Calculated properties

## monoclinic Ni2TiS4 (C2/m)
r2SCAN meta-GGA results
formation energy: -0.89 eV per atom

## monoclinic Mg5CrAs4 (C2/m)
r2SCAN+rVV10 results
formation energy: -0.61 eV per atom

## orthorhombic Nb4WMo2Bi (Pmmm)
r2SCAN meta-GGA results
formation energy: 0.10 eV per atom

## rhombohedral Co4Si7 (R-3m)
r2SCAN meta-GGA results
formation energy: -0.41 eV per atom

## rhombohedral Hf3O (R-3c)
DFT (PBEsol) results
formation energy: -1.41 eV per atom

## TiV2O4 (Fmm2)
r2SCAN+U results
formation energy: -2.60 eV per atom

## NiAs-type MnO
r2SCAN+U results
formation energy: -1.86 eV per atom
experiment: MnO (cubic, Fm-3m): formation enthalpy = -385 kJ/mol (298 K)

## triclinic Sr3Cu2Tc3O10 (P1)
r2SCAN+U results
formation energy: -2.14 eV per atom

## orthorhombic GaMoTe2 (Cmmm)
r2SCAN+rVV10 results
formation energy: 0.07 eV per atom

## orthorhombic Sr4HfSiO8 (Cmmm)
r2SCAN meta-GGA results
formation energy: -3.28 eV per atom

## tetragonal LiFe2AlSi2 (P4mm)
r2SCAN meta-GGA results
formation energy: -0.15 eV per atom

## orthorhombic TiWN3 (Cmcm)
r2SCAN meta-GGA results
formation energy: -0.95 eV per atom